r²SCAN+rVV10 predicts that Li/P co-substituted GaN in the layered hexagonal phase, kept flat, with cation-site fractions of 12.5% and 12.5%, respectively (zero stress, one Ga36Li6P6N48 special quasirandom structure (SQS)) has an effective coordination number of N of 3.3 and a mean bond length of N of 1.874 Å.
r²SCAN+rVV10 predicts that Al0.75Sc0.25N:Hf,C (rock salt, Hf cation fraction 2.08%, C anion fraction 2.08%) (zero stress, one Al35Sc12HfCN47 special quasirandom structure (SQS)) has an effective coordination number of N of 5.8, a mean bond length of N of 2.082 Å, an effective coordination number of C of 5.8 and a mean bond length of C of 2.104 Å.
r²SCAN+rVV10 gives hafnium-doped, cation-deficient Al0.75Sc0.25N, hexagonal BN-like polymorph with planarity enforced, 6.25% dopant and 2.08% compensating vacancies on cation sites (epitaxially strained to the (0001) plane of the wurtzite phase at +1% biaxial strain, single Al32Sc12Hf3N48 SQS) an effective coordination number of N of 3.8 and a mean bond length of N of 1.936 Å.